Simulation summary

| Compound | Space group | Case | Method | Median mean free path of heat-carrying phonons [nm] | Median heat-carrier speed [km s⁻¹] | Thermal-conductivity-weighted median phonon lifetime [ps] |
|---|---|---|---|---|---|---|
| rhombohedral Th3N4 | R-3m, No. 166 | T/K = 600 | r2SCAN | 12 | 2.6 | 5.5 |